hydroxylated monoclinic HfO₂(1̄11) surface carrying 2.3 terminal and 2.3 bridging OH per nm², modified by 0.8 added HCl per nm², recoil ejection of H2O from the surface, H₂O recoiling as a unit along the outward normal, bound to the surface by 1 O–Hf bond, its O initially 0.59 Å below the uppermost atom, 1.31 nm² supercell at 0 K; r2SCAN molecular dynamics (remark: not checked against measurements); estimated outward kinetic energy E_k retained by H₂O after ejection by a recoil of 2.849 eV 1.19 eV
rearranged form of amorphous SiO2 with free OH, then modified (added HF: 5.5 per nm²), recoil ejection of H from the surface, kick along the outward normal to the H atom and not to its ligands, which has 1 H-F bond to the surface or its ligands and lies 2.42 Å below the highest atom, 1.45 nm² cell at 0 K; r2SCAN (remark: not checked against measurements; a learned potential made the glass); energy to remove a neutral H atom to infinity without relaxation 6.04 eV